{"compound": "zinc-blende SiGe", "system": "gallium-vacancy pair (Ga(Si)–V(Si)), an ordered alloy, charge 0, spin 1/2, about C1 symmetry, nucleus: Ge with 2 Si at 2.43 to 2.45 Å and 1 Ga at 2.56 Å, 3.63 Å from the atom with the most spin", "method": "DD-PBE0 on HSE06 geometries", "remark": "the isotropic part lacks core polarization", "isotropic ⁷³Ge hyperfine coupling a [MHz]": -40.5, "axial ⁷³Ge hyperfine coupling b (A∥ = a + 2b) [MHz]": -2.27}
{"compound": "rutile GeO2", "space_group": "P42/mnm", "system": "N on O's site next to N on O's site, charge -1, spin 1/2, about C1 symmetry, nucleus: Ge with 5 O at 1.87 to 1.93 Å and 1 N at 1.90 Å, 1.9 Å from the atom with the most spin", "method": "r2SCAN on HSE06 geometries", "remark": "the isotropic part lacks core polarization", "isotropic ⁷³Ge hyperfine coupling a [MHz]": 17.8, "axial ⁷³Ge hyperfine coupling b (A∥ = a + 2b) [MHz]": 0.48}
{"compound": "germanium", "system": "vacancy-fluorine pair (V(Ge)–F(i)), at the measured lattice, charge -1, spin 1, about Cs symmetry, nucleus: Ge with 4 Ge at 2.45 to 2.50 Å, 2.5 Å from the atom with the most spin, mean of 2 alike", "method": "DD-PBE0 on HSE06 geometries", "remark": "the ground state is unsure; probably depends on the cell's size; the isotropic part lacks core polarization", "isotropic ⁷³Ge hyperfine coupling a [MHz]": -8.18, "axial ⁷³Ge hyperfine coupling b (A∥ = a + 2b) [MHz]": -0.72}
{"compound": "α-aluminum(III) oxide", "space_group": "R-3c", "system": "germanium-hafnium pair (Ge(Al)–Hf(Al)), charge +1, spin 1/2, about C3 symmetry, nucleus: Ge with 3 O at 1.83 Å, part of the defect and with the most spin", "method": "r2SCAN on HSE06 geometries", "remark": "this charge is never the stable one; the isotropic part lacks core polarization", "isotropic ⁷³Ge hyperfine coupling a [MHz]": -1080, "axial ⁷³Ge hyperfine coupling b (A∥ = a + 2b) [MHz]": -12.7}